Calculated properties

Task: estimate the DFT-r2SCAN result for a neutral O monovacancy (V(O)) in iridium tantalum oxide IrTaO4 [I41md] (Wyckoff position 8b (0, 0.21, 0.26), in the O-rich limit).
Answer: formation energy before geometry optimization 4.99 eV and change in net magnetic moment 0.0 μB

Task: estimate the DFT-r2SCAN result for the (100) face of beta1-NiZn (terminated by half a layer of Ni, with Zn beneath).
Answer: outward relaxation of surface Ni atoms relative to the slab center -0.30 Å